Computed values

CaFeOTe (#11) / B3PW91 / highest spin moment of any atom: 3.490 Bohr magnetons
matlockite-type gadolinium oxychloride, [001] axis strained uniaxially by +3% / GAM / highest spin moment of any atom: 6.740 Bohr magnetons / strain energy: 0.764 meV atom⁻¹ / uniaxial stress (tension positive): 0.633 GPa
SrMnIn3 (#221) / vdW-DF-cx / highest spin moment of any atom: 2.652 Bohr magnetons
TiCo (Pm-3m), -3.6% uniaxial strain along [111], other dimensions held / HSE (remark: doubtful) / highest spin moment of any atom: 1.531 Bohr magnetons
C8H20AsLiO4 (C2/c), at 9 GPa / rVV10 (remark: doubtful: the result may have an error that comes from the set-up or the analysis) / highest spin moment of any atom: 0.796 Bohr magnetons
γ-MnS (P63mc), spins up-up-down-down / HSE / highest spin moment of any atom: 4.478 Bohr magnetons [measured: MnS (wurtzite, P63mc): ordered moment 5 μB (for Mn)]
cesium copper tribromide (CsCuBr3) (#194) / HSE / highest spin moment of any atom: 0.453 Bohr magnetons
LiOsAs2O6 (#146) / TASK / highest spin moment of any atom: 2.272 Bohr magnetons